Task: estimate the r²SCAN+rVV10 result for a surface Rh atom (bonded to 9 Rh, and to S of the adsorbate; 0.1 Å above the adsorbate-free surface's top heavy atom) beside reacted H2S (split into S (on Rh) and 2 × H (on Rh)) on clean Rh(111) surface (1.01 nm⁻² coverage) (remark: other products may be lower).
Answer: min. Rh-Rh bond distance 2.63 Å, largest bonded Rh–Rh distance 2.75 Å and substrate–adsorbate bond distance d(Rh–S) 2.22 Å